With GGA-PBEsol, we obtain for CaYIr4 (F-43m) (remark: doubtful) an electron-phonon coupling constant λ of 1.544 and an electrons' mean free path at 300 K of 1.427 nm. Calculations on Bi3SbSe2Te4 (R3m) (uniaxially strained by -0.75% along [1-100]) with r2SCAN+D3(BJ) (remark: without LO-TO splitting) yield a highest zone-center phonon of 176 cm-1.